DFT results

Q: What does r2SCAN+rVV10 give for polar orthorhombic (Pca21) ZrO2 with Y on 6.25% of the cation sites and Nb on 6.25% of the cation sites (stress-free, one quasi-random Zr28Y2Nb2O64 cell, uniform polarization reversal through the tetragonal structure)?
A: The average anion displacement during polarization switching, measured against the cations is 0.569 Å and the average effective charge carried by an anion during switching is -1.98 e.

Task: estimate the ωB97M-V//ωB97X-D3(BJ) result for the gas-phase dissociative ionization e⁻ + SiMe2(CF3) → SiMe(CF3) + CH3⁺ + 2 e⁻ (remark: not checked against measurements).
Answer: 0 K thermochemical threshold energy 12.33 eV

Task: estimate the DD-PBE0 on HSE06 geometries result for Ni on In's site in bixbyite In2O3 (Ia-3) (charge -1, spin 1, on the In site with 6 O at a mean 2.18 Å, about S6 symmetry, nucleus: Ni with 6 O at 2.15 Å, part of the defect and with the most spin) (remark: transition-metal guests' couplings missed their lab check; the orbital term is left out, and may be large).
Answer: b(⁶¹Ni) (A∥ = a_iso + 2b) 6.91 MHz

Task: estimate the transition-state theory on RPBE//r2SCAN+rVV10 result for the etch step H2O2(g) → H2O (near the surface, with no covalent bond to it) + O (on the site's own Si and its neighbour Ge), with the surface's Si-Ge (the named bond) parted (the first reaction of H2O2 near the Si-Ge dimer bond of (*Ge)2(*GeH)SiH; Ge in place of three of the site's Si neighbours) on Si(100)-(2×1):H with one H on each dimer atom (A = 1.18 nm² per surface cell) (remark: r2SCAN+rVV10 missed its lab check on barriers; another bond may react more easily).
Answer: log10 of the reaction rate per free site (s⁻¹) from the gas at 1 Torr and 25 °C -10.9, log10 of the reaction rate per free site (s⁻¹) from the gas at 1 Torr and 250 °C -5.2 and log10 of the reaction rate per free site (s⁻¹) from the gas at 1 Torr and 600 °C -1.9

Q: What does HSE give for Re on Zr's site in monoclinic ZrO2 (P21/c) (net spin 1 μB at charge -2 and 0 μB at charge -3) (remark: one charge is never the lowest (negative U); the spin is unsure)?
A: The (2-/3-) triple acceptor level above the valence band is 4.83 eV and the (2-/3-) triple acceptor level below the conduction band is 0.46 eV.

Task: estimate the transition-state theory on r2SCAN+rVV10 result for the reaction AcOH → C2H3O2* + H* (by C-H scission; AcOH = acetic acid) on clean (001) surface of C54-TiSi2 (1.57 nm² slab cell, gas phase at 10 Pa) (remark: this method missed its lab check on sticking probabilities; assumes that the H is carried off; includes a rearrangement of the surface; other bonds change too; the slab has a lower form; with estimated vibrations).
Answer: log10 of the site-normalized net reaction rate in s⁻¹ at 150 °C, with competing channels neglected -6.4, log10 of the site-normalized net reaction rate in s⁻¹ at 250 °C, with competing channels neglected -2.7, log10 of the site-normalized net reaction rate in s⁻¹ at 350 °C, with competing channels neglected -0.1 and log10 of the site-normalized net reaction rate in s⁻¹ at 450 °C, with competing channels neglected 1.3

Q: What does vdW-DF2 give for CF3 adsorbed on TiN(111), with a full layer of NH in the places of the next N (coverage 1.08 per nm², intact) (remark: not checked against measurements; an idealized termination; a bond of the surface opens)?
A: The adsorption energy, negative when adsorption is favourable is -1.99 eV.

Q: What does PBEsol ΔSCF on r2SCAN+rVV10 geometries give for a C atom (bonded to H, N and C, and to W of the surface; one of 2 alike) of intact adsorbed imidazole on uncovered (110) face of tungsten (surface coverage 0.88 nm⁻²) (remark: not checked against measurements)?
A: The core-level C 1s binding-energy shift (relative to C bonded to H, C and N in gaseous imidazole, 1.37 and 1.37 Å from its heavy neighbours, after adding the adsorbate-free surface's work function) is -1.20 eV.

Task: estimate the HSE06 ΔSCF on r2SCAN+rVV10 geometries result for a C atom (bonded to 2 H and 2 C; the lower in binding energy of 2 such) of gaseous butanethiol (BuSH) (isolated molecule).
Answer: vacuum-referenced C 1s core-level binding energy calibrated against one experimental peak 290.67 eV and C 1s core-level shift with respect to C bound to 4 H atoms in gaseous CH4 -0.17 eV

Task: estimate the r²SCAN result for an O atom (bonded to 3 Ga; 3.45 Å from the defect) at interstitial H (charge +1; as a hydroxyl; nearest metals Ga at 2.4 Å, Ga at 2.5 Å, In at 2.6 Å, In at 2.9 Å and In at 3.1 Å) in a-InGaO (In:Ga = 1:2) (remark: such values missed their lab check; a learned potential made the glass).
Answer: C_Q (e²qQ/h) of ¹⁷O 4.55 MHz and EFG asymmetry parameter η 0.41

Q: What does harmonic transition-state theory on r2SCAN+rVV10//rev-vdW-DF2 give for the decomposition of chemisorbed or physisorbed Al(CH3)Cl2 to surface-bound Al(CH3)Cl and Cl on Al/Sc-terminated Al3Sc(111) (remark: the same calculation in rev-vdW-DF2 missed its lab check on barriers)?
A: The log10 of the rate constant of the forward reaction in s⁻¹ at 200 °C is 11.5, the log10 of the rate constant of the forward reaction in s⁻¹ at 300 °C is 11.6, the log10 of the rate constant of the forward reaction in s⁻¹ at 400 °C is 11.7, the log₁₀(k_−1/s⁻¹), reverse step, per site with θ = 1 for each reacting adsorbate, T = 300 °C is 9.4 and the log₁₀ of the surface reaction probability per collision from the gas phase at 300 °C is 0.0.

Q: What does r2SCAN+rVV10 give for a Si atom (in C3H7Cl2Si; bonded to C and 2 Cl, and to O of the surface) of reacted Si(nPr)Cl3 (split into C3H7Cl2Si (on O) and Cl (on Hf)) on amorphous HfO2 with 6.7 OH per nm² (coverage 0.84 per nm²) (remark: one small patch, and a learned potential made the glass; other products may be lower)?
A: The bonded Si–C distance is 1.84 Å, the shortest Si-Cl bond distance is 2.08 Å, the Si-Cl bond length (max) is 2.10 Å, the distance from adsorbate Si to the bonded surface O atom is 1.61 Å and the vertical distance above the highest heavy atom of the adsorbate-free surface is 1.6 Å.